r2SCANh gives Sr23SnW7MoO48 (P-1) a theoretical density of 6.08 g/cc and a decomposition energy (negative if stable) of 33 meV/atom.
PBEsol predicts that Ac3O4 (P-3m1) has a magnetic moment per atom of 0.00 Bohr magnetons per atom.